Formula; Symmetry; Case; Theory; Remark; Result
Pd5SnTe2; I4/mmm; -; PBEsol+DMFT; -; "largest paramagnetic-state d-shell local moment at long times 0.016 μ_B; largest instantaneous d-shell magnetic moment 0.723 μ_B; quasi-particle mass in units of the bare band mass 1.026"
Ba2TmCu3O6; P4/mmm; (101)-oriented surface, 3.6 Å slab; PBEsol+DMFT; -; "largest paramagnetic-state d-shell local moment at long times 0.000 μ_B; largest instantaneous d-shell magnetic moment 0.232 μ_B; quasi-particle mass in units of the bare band mass 1.000"
Li2O; Fm-3m; Mo on the Li site, 1 of 32 replaced; PBEsol+DMFT; -; "largest paramagnetic-state d-shell local moment at long times 4.424 μ_B; largest instantaneous d-shell magnetic moment 4.488 μ_B"
MnFe2Si; Fm-3m; Sb substituting for Mn, 1 in 8; PBEsol+DMFT; -; "largest paramagnetic-state d-shell local moment at long times 2.830 μ_B; largest instantaneous d-shell magnetic moment 3.133 μ_B"
Rb4K2Fe2O5; Cm; -; PBEsol+DMFT; -; "largest paramagnetic-state d-shell local moment at long times 3.771 μ_B; largest instantaneous d-shell magnetic moment 3.834 μ_B"
CoCr2Se4; C2/m; (110) surface, 10.2 Å film; PBEsol+DMFT; -; "largest paramagnetic-state d-shell local moment at long times 3.437 μ_B; largest instantaneous d-shell magnetic moment 3.665 μ_B"
MnFe2Al; I4/mmm; -; PBEsol+DMFT; -; "largest paramagnetic-state d-shell local moment at long times 2.318 μ_B; largest instantaneous d-shell magnetic moment 2.784 μ_B"
TiAuAl2; P4/mmm; Zr on the Ti site, doped with 25% zirconium; PBEsol+DMFT; -; "largest paramagnetic-state d-shell local moment at long times 0.183 μ_B; largest instantaneous d-shell magnetic moment 1.672 μ_B"
Ca2RuAg3O6; C2/m; Cd on the Ag site (3-fold site), 1 of 9 replaced; PBEsol+DMFT; not the ground state; "largest paramagnetic-state d-shell local moment at long times 2.443 μ_B; largest instantaneous d-shell magnetic moment 2.740 μ_B"
AgInSe2; R-3m; Mn on the Ag site, doped with 14.3% manganese; PBEsol+DMFT; -; "largest paramagnetic-state d-shell local moment at long times 4.796 μ_B; largest instantaneous d-shell magnetic moment 4.818 μ_B"
Ni3AuSn2Bi; P1; -; PBEsol+DMFT; -; "largest paramagnetic-state d-shell local moment at long times 0.060 μ_B; largest instantaneous d-shell magnetic moment 0.969 μ_B; quasi-particle mass in units of the bare band mass 1.230"
L12 Ag3In; -; Ni on the Ag site, doped with 8.33% nickel; PBEsol+DMFT; -; "largest paramagnetic-state d-shell local moment at long times 0.138 μ_B; largest instantaneous d-shell magnetic moment 0.969 μ_B"